Simulation summary

## N at the (21-31) twin boundary in hcp Ru, 1 solute atom per 0.93 nm²
RPBE results
remark: the same calculation in r2SCAN missed its lab check
segregation energy at the most stable site, relative to an interstitial site in bulk Ru (negative = favorable segregation): -1.59 eV